Computed values

[r2SCAN meta-GGA] single interstitial Na atom in a-Ir45Ta55, optimized from starting points in the largest free-volume pockets, avg. over sites (remark: a learned potential made the glass): Bader charge of Na (at rest) = 0.72 e, Bader volume of Na (at rest) = 6.6 Å³, magnetic moment of Na (at rest) = 0 μB, distance from Na to its nearest atom (at rest) = 2.59 Å
[DD-r2SCAN] cubic Y2O3 in Ia-3, O(i) defect, μ_tot(q = +1) = 1 μB, μ_tot(q = 0) = 0 μB: mass-weighted displacement ΔQ between the charge states (+1/0) = 4.13 amu^½ Å, largest displacement of an atom between the charge states (+1/0) = 0.53 Å
[harmonic transition-state theory on r2SCAN+rVV10//rev-vdW-DF2] the reaction Ta(CH3)2* → Ta(CH2)(CH3)* + H* on N-terminated ε-TaN(10-11) (remark: the same calculation in rev-vdW-DF2 missed its lab check on barriers): log10 of the forward rate constant in s⁻¹ (200 °C) = 9.4, log10 of the forward rate constant in s⁻¹ (300 °C) = 10.1, log10 of the forward rate constant in s⁻¹ (400 °C) = 10.5, log10 of the backward rate constant in s⁻¹ (300 °C, per site at unit coverages) = 3.8
[HSE06 on r2SCAN geometries] amorphous Ga2O3, O atom (neighbours Ga at 1.83 Å (which has 4 O), Ga at 2.01 Å (5 O), Ga at 2.10 Å (5 O); 2.22 Å from the defect) at an O vacancy (charge +2; the missing O was bonded to 3 Ga; nearest metals Ga at 1.8 Å, Ga at 2.5 Å, Ga at 2.5 Å, Ga at 2.5 Å and Ga at 3.1 Å) (remark: such values missed their lab check; a learned potential made the glass; includes a lasting rearrangement of the glass): quadrupole coupling C_Q of ¹⁷O = 6.15 MHz, field-gradient asymmetry η = 0.42
[rev-vdW-DF2//r2SCAN+rVV10] bare β-Si3N4(10-10), etch step SF6(g) → F (on 1 Si) + SF5 (near the surface, with no covalent bond to it), with the surface's N-Si and N-Si parted (SF6 breaking its S-F bond), 1.32 nm² cell (remark: not checked against measurements): adsorption energy before reaction (negative if bound) = -0.26 eV, reaction energy (from the separated reactants to the product) = -2.70 eV
[HISS] molecular N2 trapped interstitially in an amorphous In/Ga/Zn oxide, In:Ga:Zn = 1:3:2 (remark: a learned potential made the glass; not checked against measurements; a lower hop is often missed; one hop doesn't show how mobile it is): standard deviation over sites beside voids of the lowest single-hop barrier (charge 0, N2 moves to another place) = 0.94 eV
[PBEsol ΔSCF on r2SCAN+rVV10 geometries] hydroxylated anatase TiO2(001), with 4.7 terminal OH per nm², surface Ti atom (bonded to 5 O, and to F of the adsorbate; 1.6 Å below the adsorbate-free surface's top heavy atom) beside intact adsorbed XeF2, coverage 0.78 per nm² (remark: its lab check passed, but had no case like this; the real surface's full reconstruction is left out; at best metastable, as a reacted form is lower; less sure for a transition metal in a compound): core-level Ti 2p3/2 binding-energy shift (relative to the substrate's own line) = -0.04 eV
[r2SCAN on HSE06 geometries] 4H-SiC, pair made of a C self-interstitial and vanadium substituting for Si, 4H polytype, charge 0, spin 1/2, on the quasi-cubic site of Si, about Cs symmetry, nucleus: V with 5 C at 1.87 to 2.04 Å, part of the defect and with the most spin (remark: not checked against measurements): quadrupole coupling eQVzz/h of ⁵¹V = 7.45 MHz